formula  symmetry  functional  remark  formation energy [eV/atom]
ZrMo$_{2}$CN$_{2}$  Imm2  HSE06  doubtful: it includes the strain energy of another functional's geometry  -0.55
In$_{4}$Si$_{3}$GeO$_{14}$  P1  MACE-MPA-0+D3(BJ) (machine-learned potential)  -  -2.31
Au$_{2}$Ga$_{2}$Se$_{3}$Te  C2  r2SCAN  -  -0.36
Pt$_{2}$AgCu$_{5}$  P4/mmm  LDA  doubtful: it includes the strain energy of another functional's geometry  -0.06
trigonal EuMg2As2  P-3m1, #164  PBEsol  -  -0.97
Sn$_{3}$P$_{4}$  P-43m  PBEsol  -  0.05
Pd$_{3}$S$_{2}$  R32  rSCAN  doubtful: it includes the strain energy of another functional's geometry  -0.28
RbSrBi  P4/nmm  rSCAN  -  -0.85
YCo2B2  Fddd  PBEsol  -  -0.57
VNbMoP$_{3}$  R3  PBEsol  -  -0.91
K2ScRuO6  Amm2  PBEsol  -  -1.69
Cd4SeTe3  Pmm2  r2SCAN+D4  -  -0.58
Ag$_{4}$Zn$_{2}$SnGeS$_{8}$  P1  r2SCAN+SOC  -  -0.51
FeAsS$_{4}$  C2/m  r2SCAN  not the ground state; doubtful: it includes the strain energy of another functional's geometry  -0.25
Ta3MoSi2C2  P3m1  r2SCAN  -  -0.48
ZrTaW$_{2}$Ge$_{2}$  P4mm  PET-OMat-S (machine-learned potential)  -  -0.23